{"formula": "monoclinic ZrO2", "sg": "P21/c", "case": "Re on Zr's site, net spin 3 μB at charge 0 and 2 μB at charge -1", "xc": "DFT-r2SCAN", "remark": "the host also self-traps holes; such values missed their lab check", "FWHM at 0 K of the luminescence from hole capture by a centre of charge -1 [eV]": 0.50}
{"formula": "the gas-phase dissociative electron attachment e⁻ + AlMe2(CF3) → AlMe2 + CF3⁻", "xc": "B2GP-PLYP-D3(BJ)//ωB97X-D3(BJ)", "remark": "not checked against measurements", "thermodynamic threshold energy at 0 K [eV]": 1.83}
{"formula": "SiClF2 on the Si/Ti-terminated C54 TiSi2(131) surface (a < b < c setting)", "xc": "r2SCAN+rVV10//rev-vdW-DF2", "remark": "the same calculation in rev-vdW-DF2 missed its lab check", "reaction energy of formation from gaseous HF, SiH4, HCl and H2 [eV]": -5.41}
{"formula": "a-Ga-Zn-O (cation ratio Ga:Zn = 2:1)", "case": "Zn atom (bonded to 4 O at 2.01 to 2.04 Å), undefected host, quenched structure no. 2", "xc": "HSE06 on r2SCAN geometries", "remark": "such values missed their lab check; a learned potential made the glass", "⁶⁷Zn quadrupolar coupling constant C_Q [MHz]": 26.3}
{"formula": "Rh(cyclo[C(CH2)CHCHCHCH]) adsorbed on Rh(111)", "xc": "RPBE//rev-vdW-DF2", "remark": "the same calculation in rev-vdW-DF2 missed its lab check", "ΔE_f (vs. Rh(s), CH4(g), H2(g)) [eV]": 7.86}
{"formula": "bare Cu(111) surface", "case": "reaction Hf(NEtMe)4 → Hf(NEtMe)3* + NEtMe* (Hf(NEtMe)4 = tetrakis(ethylmethylamido)hafnium) at a full inhibitor layer of ethanol (bound by EtOH → C2H5O* + ½ H2; 4.7 per nm²), less one molecule per cell,, 1.48 nm² supercell, gas pressure 10 Pa", "xc": "transition-state theory on rev-vdW-DF2//r2SCAN+rVV10", "remark": "not checked against measurements; a product has no bond to the surface, and might desorb; from a constrained structure, not a true saddle; includes a rearrangement of the surface; the inhibitors move aside, over an unknown barrier; with estimated vibrations", "log10(k_rev/s⁻¹) at 250 °C": 1.9}
{"formula": "Ge(001)–GeO2 interface model 2", "case": "O atom (bonded to 2 Ge at 1.74 Å with an angle of 118°; 4.6 Å into the amorphous GeO2 from the interface) in a stack", "xc": "HSE06 ΔSCF", "remark": "atoms' shifts narrowly missed their lab check; one small model of the interface", "O 1s binding energy shift relative to the average inside the amorphous GeO2 [eV]": -0.01}
{"formula": "defect-free O site near the all-amorphous interface of Al2O3 on InGaZn4O7", "case": "0.4 Å into the amorphous Al2O3 from interface 2, total charge +1, reaction: O-H → H on another O, sought towards the channel's middle", "xc": "r2SCAN + transition-state theory with a kT/h prefactor", "remark": "one path at one site in one model; not checked against measurements", "base-10 logarithm of the zero-point-corrected forward rate in s⁻¹ at 125 °C": 10.4, "base-10 logarithm of the zero-point-corrected forward rate in s⁻¹ at 400 °C": 11.6, "log10 of the ZPE-corrected reverse rate constant in s⁻¹ at 125 °C": 7.9, "log10 of the ZPE-corrected reverse rate constant in s⁻¹ at 400 °C": 10.2}
{"formula": "amorphous phase of Zr2Al2O7", "case": "reaction Al-O + NH3 → Al-NH2 + H-O of one molecule with one Al-O bond, attack at Al with 6 O nearest neighbors, breaking a typical 1.85 Å bond to O, which has 2 Al and 1 Zr neighbors and bond angles of 111° and 114° with that bond", "xc": "r2SCAN+rVV10", "remark": "this method missed its lab check on reaction energies; a learned potential made the glass; other bonds change too; the search is unsure in glasses with a metal; the attacked bond doesn't fully break", "net reaction energy E_rxn (reference: molecule in vacuum and empty glass matrix, negative values favorable) [eV]": 1.42}
{"formula": "F⁻-induced Si–C bond scission in SiF3–CH3 (low-k SiCOH cluster model) in aqueous solution", "case": "1 M etchant, 2 more waters treated explicitly, associative channel", "xc": "DLPNO-CCSD(T)/CBS//B3LYP-D4 plus ωB97M-V/SMD solvation", "remark": "this method missed its lab check", "ΔG of the reactant complex vs. separated reactants (25 °C) [kJ/mol]": 36.4, "ΔG(INT) vs. separated reactants (adduct, 25 °C) [kJ/mol]": -21.2, "Gibbs energy of the second transition state relative to the separated reactants (Si-O forms, Si-C breaks and H transfer, 25 °C) [kJ/mol]": 117.5, "relative Gibbs energy of the post-reaction complex (25 °C, separated reactants as zero) [kJ/mol]": -126.2}
{"formula": "dissociative (e,2e) reaction of gas-phase WFCl2 leading to neutral WFCl and the Cl⁺ ion", "xc": "CCSD(T)//ωB97X-D3(BJ)", "remark": "not checked against measurements; includes a large, rough spin-orbit shift; a ground state's spin is unsure", "thermodynamic threshold energy at 0 K [eV]": 17.05}
{"formula": "wurtzite ZnO(0001), hydroxylated at 5.6 bridging OH per nm², with Cl substituted for 5.5 OH per nm²", "case": "reaction OH(surface) + 1/2 Cl2(g) → Cl(surface) + 1/2 O2(g) + 1/2 H2(g), 1.08 nm² supercell", "xc": "HSE06//r2SCAN+rVV10", "remark": "not checked against measurements; the polar slab has an unscreened field", "cumulative average reaction energy up to this coverage, starting from zero [eV]": 0.69}